Calculated properties

Fe_i migration in hafnium metal (P63/mmc) was studied in optB86b-vdW on r2SCAN geometries (remark: the same calculation in r2SCAN missed its lab check), where its highest saddle-point energy relative to the substitutional solute equals 0.59 eV.